Computed values

Dy(HCO2)3 [R3m]; r2SCAN shifted to the HSE06 gap; n⊥c (λ = 589 nm): 1.74; refractive index at 589 nm for light polarized along c: 1.71
RuCuSr2O6 [Cm]; r²SCAN; volume: 11.9 Å^3/atom
Pd7YP2 [I4/mmm]; r²SCAN; avg. Bader charge (Y): 1.75 e; avg. Bader charge (Pd): -0.25 e; avg. Bader charge (P): 0.00 e
Al5Sr4 [P6_3/mmc]; r²SCAN; formation energy per atom: -0.28 eV per atom